Within r²SCAN on HSE06 geometries, a pair made of a vacancy on the N sublattice and C substituting for N in w-aluminum nitride (charge +3, spin 1/2, about Cs symmetry, nucleus: Al with 2 N at 1.80 Å and 1 C at 1.89 Å, 1.89 Å from the atom with the most spin) is found to have a ²⁷Al quadrupolar coupling constant of 30.8 MHz and a net spin within the atom's Voronoi cell of -0.007 electrons.
Within r²SCAN on HSE06 geometries, a vacancy of O in theta-Al2O3 [C2/m] (charge -1, spin 1/2, on the O site with 3 Al at a mean 1.79 Å, about Cs symmetry, nucleus: Al with 3 O at 1.81 to 1.88 Å and 1 Al at 2.46 Å, 3.04 Å from the atom with the most spin, mean of 2 alike) is found to have a ²⁷Al quadrupolar coupling constant of -12.9 MHz and a net spin within the atom's Voronoi cell of 0.186 electrons.